Computed values

Within PBEsol, AuGaSTe [Cc, #9] (remark: doubtful) is found to have a CBM effective mass of 0.25 m_e.

Within r2SCAN, Au2BRh4Sc2 [I4/mmm, #139] is found to have a DOS near E_F (about ±0.2 eV) of 0.416 states/eV per atom.

Pt3Rh [Pm-3m, #221] (+2.4% biaxial strain in the (001) plane) was studied in PBEsol, where its lowest zone-center optical phonon frequency (negative if imaginary) equals 113.2 1/cm.

Sr4Hf3O10 [I4/mmm] (-1% biaxial strain in the (110) plane) was studied in r2SCAN, where its unit-cell parameter a equals 4.094 angstrom, its cell parameter along the c axis equals 28.81 angstrom, its theoretical density equals 7.197 g cm⁻³, its avg. NN distance r_NN equals 2.181 angstrom, its min. Hf–1NN distance equals 2.039 angstrom and its first-shell Hf bond distance (max.) equals 2.061 angstrom.